Simulation summary

r2SCAN+U predicts that Li<sub>2</sub>FeCr(PO<sub>4</sub>)<sub>2</sub> in P2<sub>1</sub>/m, No. 11 has an average Li Bader charge of 0.91 e, an average Fe Bader charge of 1.54 e, an average Cr Bader charge of 1.55 e, an average P Bader charge of 3.85 e and an average O Bader charge of -1.58 e.
r2SCAN+rVV10 predicts that K3Li3MgI8 in R-3m has an average K Bader charge of 0.82 e, an average Li Bader charge of 0.91 e, an average Mg Bader charge of 1.68 e and an average I Bader charge of -0.86 e.
r²SCAN predicts that Sc<sub>6</sub>Ga<sub>2</sub>CN in Fm-3m, No. 225 has an average Sc Bader charge of 1.52 e, an average Ga Bader charge of -2.33 e, an average C Bader charge of -2.39 e and an average N Bader charge of -2.06 e.
r²SCAN gives K<sub>2</sub>Li<sub>2</sub>GeO<sub>4</sub> in P-1, No. 2 an average K Bader charge of 0.84 e, an average Li Bader charge of 0.88 e, an average Ge Bader charge of 2.35 e and an average O Bader charge of -1.45 e.
r²SCAN gives Cs<sub>2</sub>NaFe(CN)<sub>6</sub> (cesium sodium hexacyanoferrate(III)) in P2<sub>1</sub>/c, No. 14 an average Cs Bader charge of 0.91 e, an average Na Bader charge of 0.90 e, an average Fe Bader charge of 1.22 e, an average C Bader charge of 0.81 e and an average N Bader charge of -1.46 e.
r²SCAN gives HfZr<sub>3</sub>Bi<sub>2</sub> intermetallic in Cmmm, No. 65 an average Hf Bader charge of 0.30 e, an average Zr Bader charge of 0.77 e and an average Bi Bader charge of -1.30 e.
r²SCAN gives FePt<sub>12</sub>Zn<sub>3</sub> intermetallic in P4/mmm, No. 123 an average Fe Bader charge of 1.06 e, an average Pt Bader charge of -0.29 e and an average Zn Bader charge of 0.81 e.
r2SCAN+rVV10 predicts that sodium hafnium tin selenide (Na<sub>2</sub>HfSnSe<sub>4</sub>) in P2/m, No. 10 has an average Na Bader charge of 0.86 e, an average Hf Bader charge of 2.08 e, an average Sn Bader charge of 0.99 e and an average Se Bader charge of -1.20 e.
r2SCAN+rVV10 predicts that CsRbSiTe<sub>3</sub> in C2/m, No. 12 has an average Cs Bader charge of 0.78 e, an average Rb Bader charge of 0.80 e, an average Si Bader charge of 0.97 e and an average Te Bader charge of -0.85 e.
r²SCAN gives WNi2Pt6 in C2/m an average W Bader charge of 1.34 e, an average Ni Bader charge of 0.25 e and an average Pt Bader charge of -0.31 e.
r²SCAN gives potassium sodium lutetium fluoride (K<sub>2</sub>NaLuF<sub>6</sub>) in Fm-3m, No. 225 an average K Bader charge of 0.91 e, an average Na Bader charge of 0.90 e, an average Lu Bader charge of 2.31 e and an average F Bader charge of -0.84 e.
r2SCAN+rVV10 predicts that C3H14N2O11S2U in P2/c has an average N Bader charge of -1.14 e, an average H Bader charge of 0.34 e, an average U Bader charge of 3.13 e, an average C Bader charge of 0.21 e, an average O Bader charge of -1.31 e and an average S Bader charge of 4.08 e.
r²SCAN gives La<sub>2</sub>Mg<sub>4</sub>IrAg intermetallic in Amm2, No. 38 an average La Bader charge of 1.17 e, an average Mg Bader charge of 0.98 e, an average Ir Bader charge of -3.65 e and an average Ag Bader charge of -2.60 e.
r²SCAN predicts that CaCu2In9 in I41/amd has an average Ca Bader charge of 1.40 e, an average Cu Bader charge of -0.30 e and an average In Bader charge of -0.09 e.
r2SCAN+U gives V2O3F2 in P-1 an average V Bader charge of 2.25 e, an average O Bader charge of -1.02 e and an average F Bader charge of -0.71 e.
r²SCAN gives Hf<sub>6</sub>Co<sub>7</sub>Al<sub>16</sub> intermetallic in Fm-3m, No. 225 an average Hf Bader charge of 1.16 e, an average Co Bader charge of -3.54 e and an average Al Bader charge of 1.11 e.
r2SCAN+rVV10 gives C<sub>20</sub>H<sub>20</sub>Cl<sub>2</sub>N<sub>2</sub>O<sub>4</sub> in P-1, No. 2 an average C Bader charge of 0.28 e, an average H Bader charge of 0.13 e, an average O Bader charge of -1.21 e, an average N Bader charge of -1.38 e and an average Cl Bader charge of -0.29 e.
r²SCAN gives Sc3Ni6In2 in Im-3m an average Sc Bader charge of 1.42 e, an average Ni Bader charge of -0.55 e and an average In Bader charge of -0.46 e.
r²SCAN predicts that CrPd<sub>2</sub>Pt intermetallic in I-4m2, No. 119 has an average Cr Bader charge of 1.10 e, an average Pd Bader charge of -0.23 e and an average Pt Bader charge of -0.63 e.
r²SCAN predicts that Au<sub>4</sub>Zn<sub>3</sub> intermetallic in Im-3m, No. 229 has an average Au Bader charge of -0.48 e and an average Zn Bader charge of 0.64 e.
r2SCAN+U gives silver copper chromium fluoride (AgCuCrF<sub>6</sub>) in C2/c, No. 15 an average Ag Bader charge of 0.86 e, an average Cu Bader charge of 1.44 e, an average Cr Bader charge of 2.05 e and an average F Bader charge of -0.72 e.
r²SCAN gives La2NiGe2 in C2/m an average La Bader charge of 1.33 e, an average Ni Bader charge of -0.60 e and an average Ge Bader charge of -1.03 e.
r²SCAN gives YCoRh<sub>2</sub>Ga<sub>4</sub> intermetallic in R-3m, No. 166 an average Y Bader charge of 1.68 e, an average Co Bader charge of -0.11 e, an average Rh Bader charge of -1.04 e and an average Ga Bader charge of 0.13 e.
r²SCAN gives Fe<sub>2</sub>Pd<sub>6</sub>Cu intermetallic in Fmmm, No. 69 an average Fe Bader charge of 0.82 e, an average Pd Bader charge of -0.30 e and an average Cu Bader charge of 0.17 e.